Calculated properties

Sc5P4O [I4, no. 79] | DFT-r2SCAN | resistivity–mean free path product along the worst axis: 34.1 ×10⁻¹⁶ Ω m²
rhodium pentafluoride (RhF5) [C2/c, no. 15] | r2SCAN+rVV10 | mh* (6° from c): 4.8 m0 | hole effective mass along the b axis: 12 m0 | hole effective mass at 6° from the a* axis: 24 m0
V3W2Cr4 [P-3m1, no. 164] | DFT-r2SCAN | volume per atom: 12.9 A^3/atom
Co2NiIrAl4 [R-3m, no. 166] | DFT-r2SCAN | elastic constant C11: 349 GPa | elastic constant C12: 109 GPa | elastic constant C13: 88.4 GPa | elastic constant C33: 377 GPa | elastic constant C44: 97.6 GPa | elastic constant C14: -30.2 GPa
Y3Pd4Al2 [C2/m, no. 12] | DFT-r2SCAN | real relative permittivity (n² − k²) at 633 nm: -6.7 | Im(ε) at 633 nm: 11
AlAsS4 [I222, no. 23] | r2SCAN+SOC | bandgap (r2SCAN, SOC included): 2.04 eV
C9H11N3O2S [P-1, no. 2] | r2SCAN+rVV10 | m*h (12° off [10−1]): 2.7 m0 | mh* (4° from b): 14 m0 | m*h (26° off [101]): 20 m0
Ba2Ce3O8 [C2/m] | DFT-r2SCAN | r2SCAN band gap without spin-orbit coupling: 2.66 eV
Mg3O(CO3)2 [I-42m, no. 121] | DFT-r2SCAN | number of 2p electrons per carbon atom in filled states: 1.4 | mean energy of the filled carbon 2p states measured from the valence band edge: -6.74 eV | number of 2p electrons per oxygen atom in filled states: 5.0 | mean energy of the filled oxygen 2p states measured from the valence band edge: -3.59 eV
FeNiZn2 [P4/mmm] | DFT-r2SCAN | Drude plasma energy ħΩ_p: 5.78 eV | rms electron group velocity at EF: 6.19 ×10⁵ m/s | ρλ: 10.7 ×10⁻¹⁶ Ω m² | min. plasma freq.: 5.39 eV | maximum plasma energy ħω_p: 6.49 eV | resistivity scaling figure of merit ρλ for the best axis: 9.81 ×10⁻¹⁶ Ω m²
SrMn3P2 [C2/m, no. 12] | DFT-r2SCAN | elastic shear modulus: 31.3 GPa | E-modulus: 76.5 GPa | ν: 0.22 | density: 4.73 g/cm3 | bulk modulus (K): 35.3 GPa | A^U: 3.4
C13H11Cl3O2S4Zn [P-1, no. 2] | r2SCAN+rVV10 | convex hull distance ΔE_hull: 246 meV/atom | atomization energy per atom: 4.58 eV atom⁻¹ | density: 1.85 g/cm3
La3Te5 [P6_3/mcm, no. 193] | r2SCAN+rVV10 | EFG Vzz (La): 2.77 ×10²¹ V/m² | lanthanum electric field gradient (EFG) asymmetry parameter: 0.47 | abs(CQ) for La: 13.8 MHz | frequency of the uppermost La NQR line: 2.89 MHz
langasite-type La3Zn3SbSi2O14 | DFT-r2SCAN | pressure derivative of the band gap: 15.6 meV/GPa | computed dE_g/d ln V: -1.84 eV | computed direct-gap volume deformation potential aV: -1.65 eV | bulk modulus (K): 118 GPa
BaCu6Te6Se [P2] | DFT-r2SCAN | elastic constant C46: -1.2 GPa
La5Pd2Bi [I4/mcm, no. 140] | DFT-r2SCAN | slope of ln(magnetic moment) vs. ln(volume): 0.46 | bulk modulus (K): 49.8 GPa